First-principles data

[r2SCAN meta-GGA] calcite-type NiCO3, neutral interstitial oxygen (O_i), periodic cell with 40 atoms (remark: not the ground state): total magnetization of the cell = 16 μ_B, maximum spin magnetic moment on a single atom = 1.711 μ_B
[HSE06 hybrid DFT] Rh2Pd7 (10-10) surface in P-31m, 12.3 Å thick: density of states within about 0.2 eV of the Fermi energy = 1.074 states/eV per atom
[r2SCAN meta-GGA] La2Rh3PdGa4 in C222, germanium-on-gallium substitution (GeGa) (site 1 of 3), sublattice concentration 1/12: density of states within about 0.4 eV of the Fermi energy = 0.597 states/eV per atom
[PET-OMat-S+D3(BJ) (machine-learned potential)] RbAgI2 in I-4m2, neutral interstitial silver (Ag_i), 36-atom supercell, referenced to the pure elements: formation energy = 1.2 eV
[DFT (PBEsol)] ScPdSi, (11-20) film, ~11 Å thick, indexed on the ordered crystal's axes, outermost Pd replaced by Ag: ⟨dNN⟩ = 2.567 Å, distance between the outermost atomic planes = 8.780 Å, distance from a substituted site to the nearest host atom in the film = 2.539 Å
[DFT (PBEsol)] Hf2NbAl in Cmcm: formation energy per atom = -0.2 eV/atom
[HSE06 hybrid DFT] LaRuIn4 in Pmma: density of states within about 0.4 eV of the Fermi energy = 0.355 states/eV per atom
[PET-OMat-S (machine-learned potential)] Ba2Pd6SiAs in R-3m, neutral vacancy on the palladium sublattice (VPd), 30-atom supercell, referenced to the pure elements: formation energy = 0.9 eV
[HISS] Sr4HfCoO8 in Cmmm, neutral vacancy on the strontium sublattice (VSr) (site 2 of 2), periodic cell with 28 atoms: computed gap between the highest occupied and lowest unoccupied levels = 1.911 eV, total magnetization of the cell = 4 μ_B, maximum spin magnetic moment on a single atom = 1.908 μ_B
[TASK] Y2OBr2, sheet: computed maximum gap around the Fermi energy = 2.214 eV, computed gap between the highest occupied and lowest unoccupied levels = 0.475 eV
[HSE06 hybrid DFT] La4GeAsS2 in P2/m, neutral vacancy on the arsenic sublattice (VAs), periodic cell with 32 atoms: density of states within about 0.4 eV of the Fermi energy = 0.295 states/eV per atom
[DFT-LDA] PtAl3 (100) surface in Pnma, 13.7 Å thick: density of states within about 0.2 eV of the Fermi energy = 0.364 states/eV per atom
[vdW-DF-cx] Sr3Mg2In9 in C2/m, silver-on-indium substitution (AgIn) (8-fold site), sublattice concentration 1/18: density of states within about 0.4 eV of the Fermi energy = 0.372 states/eV per atom
[r2SCAN meta-GGA] In6NPSb4 in Pmm2, neutral vacancy on the indium sublattice (VIn) (next to 2 P and 2 Sb), periodic cell with 24 atoms: mean outward NN displacement Δr around the defect = -0.278 Å, maximum displacement of a host atom from its unrelaxed position = 0.358 Å
[mBEEF] FeNiGe in P-62m: density of states within about 0.4 eV of the Fermi energy = 0.633 states/eV per atom, spin polarization ratio near the Fermi energy = -51.46 %, maximum spin magnetic moment on a single atom = 2.462 μ_B
[MVS] Gd2O3, (11-20) film, about 7 Å thick, with La for the outermost Gd: magnetization M = 1.4 μB/atom
[r2SCAN meta-GGA] La2MnIr3Si4 in P-4m2, neutral Ir vacancy (4-fold site), 30-atom cell: density of states within about 0.4 eV of the Fermi energy = 0.551 states/eV per atom, spin polarization ratio near the Fermi energy = -3.11 %, total magnetization of the cell = 10.77 μ_B, maximum spin magnetic moment on a single atom = 3.738 μ_B
[rev-vdW-DF2] HfZrSeSTe2 in C2/m: volume = 27 Å³/atom
[N12] Pt3Ni5Ge5Si3 in Cm: density of states within about 0.4 eV of the Fermi energy = 0.324 states/eV per atom
[r²SCAN+SOC] Zn3STe2 (100) surface in Imm2, 12.4 Å thick (remark: doubtful: it includes the strain energy of another functional's geometry): E_surf = 0.3 J/m^2
[DFT (PBEsol)] SnGe2Si2 in P1 (remark: doubtful: it relaxed to a cell whose proportions differ from the given one's by over 8%): formation energy per atom = 0.1 eV/atom
[r2SCAN meta-GGA] U2Ni2Sn in P4/mbm, Co substituting for Ni, 25% Co (remark: doubtful): density of states within about 0.4 eV of the Fermi energy = 1.294 states/eV per atom, spin polarization ratio near the Fermi energy = 33.99 %, total magnetization of the cell = 3.508 μ_B, maximum spin magnetic moment on a single atom = 1.122 μ_B
[HSE06 hybrid DFT] SrPb4Se4S in Immm: formation energy per atom = -0.9 eV/atom
[r²SCAN+rVV10] Pt4SSe3Te4 in Pm, neutral vacancy on the selenium sublattice (VSe) (site 2 of 3), 24-atom supercell, referenced to the pure elements: formation energy = 1.7 eV